{"formula": "lead fluoride sulfate", "sg": "C2/c, #15", "xc": "r2SCAN", "average self-force constant of Pb [N/m]": 86, "average self-force constant of S [N/m]": 1168, "average self-force constant of O [N/m]": 334, "average self-force constant of F [N/m]": 50}
{"formula": "calcium hexaborate", "sg": "P2₁/c, #14", "xc": "r2SCAN", "average self-force constant of Ca [N/m]": 133, "average self-force constant of B [N/m]": 623, "average self-force constant of O [N/m]": 456}
{"formula": "dilead trioxide", "sg": "P2₁/c, #14", "xc": "r2SCAN", "average self-force constant of Pb [N/m]": 203, "average self-force constant of O [N/m]": 129}
{"formula": "Na₃Y₃B₄O₁₂", "sg": "P6₃mc, #186", "xc": "r2SCAN", "average self-force constant of Na [N/m]": 50, "average self-force constant of Y [N/m]": 258, "average self-force constant of B [N/m]": 626, "average self-force constant of O [N/m]": 313}
{"formula": "MnBa₃S₅", "sg": "I4/mcm, #140", "xc": "r2SCAN+rVV10", "average self-force constant of Ba [N/m]": 66, "average self-force constant of Mn [N/m]": 272, "average self-force constant of S [N/m]": 93}
{"formula": "La3BeAlS7", "sg": "P63", "xc": "r2SCAN", "average self-force constant of La [N/m]": 116, "average self-force constant of Be [N/m]": 117, "average self-force constant of Al [N/m]": 127, "average self-force constant of S [N/m]": 110}
{"formula": "FeLi₂Br₄", "sg": "Cmmm, #65", "xc": "r2SCAN+U", "average self-force constant of Li [N/m]": 19, "average self-force constant of Fe [N/m]": 81, "average self-force constant of Br [N/m]": 54}
{"formula": "MnFe₂Si", "sg": "Fm3̄m, #225", "xc": "r2SCAN", "average self-force constant of Fe [N/m]": 213, "average self-force constant of Mn [N/m]": 231, "average self-force constant of Si [N/m]": 182}